Calculated properties

Al3BP3N (space group Pmm2)
functional: AM05
remark: doubtful
direction-averaged hole mass m_h (harmonic mean): 0.535 m₀

KBe4As3 (space group P4/mmm)
functional: GGA-PBEsol
direction-averaged hole mass m_h (harmonic mean): 0.251 m₀
G_VRH: 31.14 GPa
Young's modulus (Voigt–Reuss–Hill average): 76.90 GPa
elastic tensor component C11: 143.1 GPa
elastic tensor component C12: 5.57 GPa

monoclinic Zn₄MgSe₃Te₂ (space group Cm, monoclinic)
functional: PBEsol+D3
direction-averaged hole mass m_h (harmonic mean): 0.256 m₀

monoclinic ordered In₀.₅Ga₀.₅S (space group Cm, monoclinic)
functional: LDA
direction-averaged hole mass m_h (harmonic mean): 0.338 m₀

cubic GaYF₆ (space group Fm3̄m, cubic)
functional: TASK
remark: doubtful
direction-averaged hole mass m_h (harmonic mean): 4.322 m₀

MgY2O4 (space group Imma)
functional: GGA-PBEsol
remark: doubtful
direction-averaged hole mass m_h (harmonic mean): 1.914 m₀

tetragonal GaB₂N₂P (space group I4̄m2, tetragonal)
functional: mBJ
direction-averaged hole mass m_h (harmonic mean): 0.447 m₀

rhombohedral BiTaLi₂O₆ (space group R3, rhombohedral)
functional: GGA-PBEsol
direction-averaged hole mass m_h (harmonic mean): 2.068 m₀
G_VRH: 82.12 GPa
Young's modulus (Voigt–Reuss–Hill average): 200.1 GPa
elastic tensor component C11: 213.1 GPa
elastic tensor component C12: 50.96 GPa

Sr2Hf3O8 (space group C2/m)
functional: r2SCAN+D3(BJ)-ATM
direction-averaged hole mass m_h (harmonic mean): 2.610 m₀

NaLuTe2 (space group P-3m1)
functional: BEEF-vdW
direction-averaged hole mass m_h (harmonic mean): 0.307 m₀
G_VRH: 19.27 GPa
Young's modulus (Voigt–Reuss–Hill average): 47.83 GPa
elastic tensor component C11: 63.76 GPa
elastic tensor component C12: 21.49 GPa

MgBi2HfO6 (space group R3)
functional: r²SCAN
remark: doubtful
direction-averaged hole mass m_h (harmonic mean): 1.872 m₀

tetragonal NbYSe₄ (space group I4₁/a, tetragonal)
functional: r²SCAN
direction-averaged hole mass m_h (harmonic mean): 0.837 m₀

trigonal rubidium hexachlorostannate (space group P3̄m1, trigonal)
functional: GGA-PBEsol
remark: doubtful
direction-averaged hole mass m_h (harmonic mean): 1.646 m₀

rhombohedral AuLi₃Se₂ (space group R3̄c, rhombohedral)
functional: GGA-PBEsol
direction-averaged hole mass m_h (harmonic mean): 0.580 m₀
G_VRH: 16.49 GPa
Young's modulus (Voigt–Reuss–Hill average): 42.68 GPa
elastic tensor component C11: 46.42 GPa
elastic tensor component C12: 22.90 GPa

tetragonal BaNa₂SiTe₄ (space group I4̄2m, tetragonal)
functional: vdW-DF-C09
direction-averaged hole mass m_h (harmonic mean): 0.697 m₀

rhombohedral In₂YNaCl₆ (space group R3, rhombohedral)
functional: r2SCAN+SOC
remark: doubtful
direction-averaged hole mass m_h (harmonic mean): 2.085 m₀